Computed values

crystal, system, method, remark, "permeation energy barrier ΔE_perm (top of the easiest pathway through the glass, with the free gas as zero) [eV]", "percolation barrier for diffusion through the glass, measured from the deepest site [eV]"
BPSG with an atomic ratio B:P:Si = 3:2:14 (modeled as Si28B6P4O75), "one HCl molecule, one cell's bottleneck, 5 Si/1 B/1 P/7 O ring, center 2.22 Å from nearest pristine-glass atom, min. contact 2.19 Å (H–O)", PBE0-D3(BJ) on r2SCAN+rVV10 geometries, "not checked against measurements; the glass is a bond-switching model; for the intact gas, which may also react with the glass", 1.02, 1.53